compound; space group; method; result
rhombohedral Al7Au3Sm; #167; DFT-r2SCAN; N(EF) including spin-orbit coupling 0.18 per eV per atom
triclinic BiAg2SrF8; #2; DFT-r2SCAN; N(EF) including spin-orbit coupling 0.52 per eV per atom
tetragonal AuGe4Te5; #139; r2SCAN+rVV10; N(EF) including spin-orbit coupling 0.22 per eV per atom
orthorhombic Al5TaTi6; #65; DFT-r2SCAN; "N(EF) including spin-orbit coupling 0.79 per eV per atom; spin-orbit-corrected cohesive energy E_coh 4.79 eV/atom"
PdAu2Ga4; C2/m; DFT-r2SCAN; N(EF) including spin-orbit coupling 0.26 per eV per atom
tetragonal Pt2Fe; #139; DFT-r2SCAN; "N(EF) including spin-orbit coupling 0.60 per eV per atom; spin-orbit-corrected cohesive energy E_coh 5.25 eV/atom"
rhombohedral Rh4HfSc3; #166; DFT-r2SCAN; "N(EF) including spin-orbit coupling 0.59 per eV per atom; spin-orbit-corrected cohesive energy E_coh 5.92 eV/atom"
hexagonal Ga3AuY3Ge2; #189; DFT-r2SCAN; N(EF) including spin-orbit coupling 0.48 per eV per atom
tetragonal Ir4RhY2Ge3; #115; DFT-r2SCAN; N(EF) including spin-orbit coupling 0.44 per eV per atom
monoclinic Al2AuHf2; #12; DFT-r2SCAN; N(EF) including spin-orbit coupling 0.37 per eV per atom
TiAuGaAl; Pmmm; DFT-r2SCAN; N(EF) including spin-orbit coupling 0.47 per eV per atom
La2Pt6AlB; I4mm; DFT-r2SCAN; "N(EF) including spin-orbit coupling 0.16 per eV per atom; spin-orbit-corrected cohesive energy E_coh 5.82 eV/atom"